Calculations on polar orthorhombic ZrO2 with Ge substituting for 6.25% of the cations (epitaxial constraint: polar phase (001), biaxial strain -2%, orientation of lowest energy for this phase, 1 SQS, Zr30Ge2O64) with HSE06 on r2SCAN+rVV10 geometries (remark: not checked against measurements) yield a ΔE relative to the polar Pca2_1 film of -8.4 meV per formula unit.

With HSE06 on r2SCAN+rVV10 geometries, we obtain for antipolar orthorhombic Pbca ZrO2 with a titanium cation fraction of 6.25% (epitaxial constraint: polar phase (001), biaxial strain 0%, orientation of lowest energy for this phase, 1 SQS, Zr30Ti2O64) (remark: not checked against measurements) a ΔE relative to the polar Pca2_1 film of 0.8 meV per formula unit.

Calculations on monoclinic P21/c Hf0.5Zr0.5O2 with 6.25% cation-site La doping and 1.56% of O sites vacant for charge compensation (epitaxial constraint: polar phase (001), biaxial strain -2%, orientation of lowest energy for this phase, 1 SQS, Hf15Zr15La2O63) with r2SCAN meta-GGA (remark: not checked against measurements) yield a ΔE relative to the polar Pca2_1 film of -16.5 meV per formula unit.

With r2SCAN meta-GGA, we obtain for monoclinic P21/c Hf0.5Zr0.5O2 with 6.25% cation-site Gd doping and 1.56% of O sites vacant for charge compensation (epitaxial constraint: polar phase (001), biaxial strain +1%, orientation of lowest energy for this phase, 1 SQS, Hf15Zr15Gd2O63) (remark: not checked against measurements) a ΔE relative to the polar Pca2_1 film of -36.4 meV per formula unit.

With DFT-LDA, we obtain for antipolar orthorhombic (Pbca) HfO2 with Ba on 3.12% of the cation sites and compensating vacancies on 1.56% of the O sites (clamped to the polar phase's (111) plane at +3% biaxial strain, in its own lowest orientation, one quasi-random Hf31BaO63 cell) (remark: not checked against measurements) a ΔE relative to the polar Pca2_1 film of -1.6 meV per formula unit.

Calculations on Pca2₁ ZrO2 with 6.25% Gd on cation sites, compensated by vacancies on 1.56% of O sites (epitaxial constraint: polar phase (111), biaxial strain -1%, orientation of lowest energy for this phase, 1 SQS, Zr30Gd2O63) with r2SCAN+rVV10 (remark: not checked against measurements) yield a ΔE relative to the polar Pca2_1 film of -0.7 meV per formula unit.

With r2SCAN meta-GGA, we obtain for HfO2 in the orthorhombic Pbcn structure with 6.25% Si substitution on the cation sublattice (epitaxial constraint: polar phase (111), biaxial strain +1%, orientation of lowest energy for this phase, 1 SQS, Hf30Si2O64) (remark: not checked against measurements) a ΔE relative to the polar Pca2_1 film of -0.1 meV per formula unit.

With r2SCAN+rVV10, we obtain for Pca2₁ Hf0.5Zr0.5O2 with 3.12% Mg on cation sites, compensated by vacancies on 1.56% of O sites (epitaxial constraint: polar phase (111), biaxial strain -1%, orientation of lowest energy for this phase, 1 SQS, Zr16Hf15MgO63) (remark: not checked against measurements) a ΔE relative to the polar Pca2_1 film of 0.0 meV per formula unit.

Calculations on P42/nmc tetragonal Hf0.5Zr0.5O2, Ga on 6.25% of cation sites, compensating O vacancies on 1.56% of O sites (epitaxial constraint: polar phase (111), biaxial strain +1%, orientation of lowest energy for this phase, 1 SQS, Hf15Zr15Ga2O63) with r2SCAN meta-GGA (remark: the same calculation in r2SCAN+rVV10 missed its lab check; the tetragonal cell is distorted, and is tetragonal only on average) yield a ΔE relative to the polar Pca2_1 film of 14.3 meV per formula unit.

Calculations on the polar o-phase of HfO2 (Pca2₁) (film constrained in plane to the (111) net of the polar phase, biaxially strained by -1%, in its own energetically favored orientation) with DFT (PBEsol) (remark: not checked against measurements) yield a ΔE relative to the polar Pca2_1 film of 0.0 meV per formula unit.

Calculations on m-phase Hf0.5Zr0.5O2 with P21/c symmetry (epitaxial constraint: polar phase (001), biaxial strain -1%, orientation of lowest energy for this phase, 1 SQS, Hf16Zr16O64) with HSE06 on r2SCAN+rVV10 geometries (remark: not checked against measurements) yield a ΔE relative to the polar Pca2_1 film of -53.6 meV per formula unit.

Calculations on monoclinic (P21/c) Hf0.5Zr0.5O2 with Si on 6.25% of the cation sites (clamped to the polar phase's (001) plane at -2% biaxial strain, in its own lowest orientation, one quasi-random Hf15Zr15Si2O64 cell) with DFT-LDA (remark: not checked against measurements; the monoclinic phase is strongly distorted) yield a ΔE relative to the polar Pca2_1 film of -26.6 meV per formula unit.